Simulation summary

Sn3Si (P-4m2) was studied in PET-OMat-S (machine-learned potential), where its highest phonon frequency at q = 0 for the cell used in the calculation equals 299.5 1/cm.